First-principles data

1. ordered Sn0.5Ge0.5C2 (space group P3m1): r²SCAN formation energy from the elements 1.20 eV/atom
2. CdZn4Se5 (space group I-4m2): GGA-PBEsol formation energy from the elements -0.64 eV/atom
3. gurimite (barium orthovanadate): GGA-PBEsol formation energy from the elements -2.89 eV/atom
4. PbCoS2 (space group P4/nmm): PET-OMat-S (machine-learned potential) formation energy from the elements -0.32 eV/atom
5. Co7PdNi2 (space group P3m1): mBEEF (remark: doubtful: it includes the strain energy of another functional's geometry) formation energy from the elements 0.01 eV/atom
6. Fe5Ga2Si (space group I4/mmm): SevenNet-0 (machine-learned potential) formation energy from the elements -0.27 eV/atom
7. OsRuFe2P4 (space group Pm): TM (remark: doubtful: it includes the strain energy of another functional's geometry) formation energy from the elements -0.54 eV/atom
8. IrCo11 (space group P-62m): SevenNet-l3i5 (machine-learned potential) formation energy from the elements 0.00 eV/atom